Computed values

According to r2SCAN with HSE06 band edges, the point defect F_i in Zn3MgSe4 (No. 215) (ordered alloy, at the chemical-potential limit that minimizes the defect formation energy, μ_F = -4.31 eV referenced to the element) (remark: a lower state may be missing; not checked against measurements) has a defect formation energy at the valence band maximum (q = +1) of 2.03 eV, a defect formation energy at the valence band maximum (q = -1) of 3.06 eV and a formation energy ΔE_f with the Fermi level at the center of the bandgap of 1.74 eV.
According to HSE06 hybrid DFT, the (V_Ge–Sb_Ge) defect complex in diamond-cubic Ge (No. 227) (at the measured lattice, charge -1, spin 1, about C3v symmetry, nucleus: Ge with 4 Ge at 2.45 to 2.46 Å, 4.24 Å from the atom with the most spin, mean of 3 alike) (remark: the ground state is unsure; probably depends on the cell's size; the isotropic part lacks core polarization) has a smallest-magnitude principal value of the ⁷³Ge hyperfine tensor of -1.52 MHz, an intermediate-magnitude principal value of the ⁷³Ge hyperfine tensor of -1.59 MHz and a largest-magnitude principal value of the ⁷³Ge hyperfine tensor of -3.69 MHz.